Simulation summary

At the r2SCAN+SOC level, electrons in La3AuO6 (P2/m) shows a Seebeck coefficient at 600 K and a carrier concentration of 1e+18 cm⁻³ of -657 uV/K, a Seebeck coefficient at 600 K and a carrier concentration of 1e+19 cm⁻³ of -459 uV/K, a Seebeck coefficient at 600 K and a carrier concentration of 1e+20 cm⁻³ of -265 uV/K and a Seebeck coefficient at 600 K and a carrier concentration of 1e+21 cm⁻³ of -94 uV/K.
According to r2SCAN, LiAlSe2 (Pna21) has a root mean square displacement (RMSD) of Li along the crystallographic a axis at 298 K of 0.153 angstrom, an rms vibrational amplitude of Li in the b direction at 298 K of 0.147 angstrom, a root mean square atomic displacement (Li, ∥ c, 298 K) of 0.155 angstrom, a root mean square displacement (RMSD) of Al along the crystallographic a axis at 298 K of 0.104 angstrom, an rms vibrational amplitude of Al in the b direction at 298 K of 0.106 angstrom and a root mean square atomic displacement (Al, ∥ c, 298 K) of 0.106 angstrom.
At the r2SCAN level, beta-PbO2 (P42/mnm) (T = 300 K) shows a median free path ℓ of the phonons that carry heat of 31 nm, a median group velocity of heat-carrying phonons of 2.6 km/s and a thermal-conductivity-weighted median phonon lifetime of 11 ps.
At the r2SCAN level, La2Hf2O5S2 (I4/mmm) shows a formation energy from the elements of -3.45 eV per atom.
According to r2SCAN, MgZn2WO6 (R3) (remark: without LO-TO splitting) has a highest-frequency Γ mode without LO–TO splitting of 828 cm^-1.
According to HSE06+SOC, p-type conduction in pyrochlore Ca2Sb2O7 has a Seebeck coefficient at 300 K and a carrier concentration of 1e+18 cm⁻³ of 741 uV/K, a Seebeck coefficient at 300 K and a carrier concentration of 1e+19 cm⁻³ of 543 uV/K, a Seebeck coefficient at 300 K and a carrier concentration of 1e+20 cm⁻³ of 347 uV/K and a Seebeck coefficient at 300 K and a carrier concentration of 1e+21 cm⁻³ of 166 uV/K.
At the r2SCAN level, Hf4C3N (Pm-3m) shows a median phonon energy weighted by contribution to the resistivity at 77 K of 17 meV.
According to r2SCAN, Ca2ZrTiSi2O10 (P-1) (T = 300 K) has a cubic force at classical thermal amplitudes (% of harmonic) of 14, a % of heat-carrying phonon scattering from 4ph processes of 14 and a tunnelling contribution as a percentage of thermal conductivity of 18.